Simulation summary

initially bare TiN(100), then modified (added H: 5.6 per nm²), recoil ejection of TiH from the surface, kick along the outward normal to the group TiH as a whole with ligands that it shared with its neighbours, which has 4 Ti-N and 3 H-Ti bonds to the surface and whose Ti lies 2.37 Å below the highest atom, 0.71 nm² cell at 0 K, one trajectory after a recoil of 9.044 eV; r²SCAN molecular dynamics; max. TiH restoring force: 4.66 eV/Å; Δz(TiH) at peak force: 1.74 angstrom; TiH exit angle relative to the normal as it clears the surface: 31 °; lateral kinetic energy of TiH as it clears the surface: 0.17 eV; KE_rot + KE_vib of TiH as it clears the surface: 0.06 eV; kinetic energy in the slab upon escape of the TiH species: 0.82 eV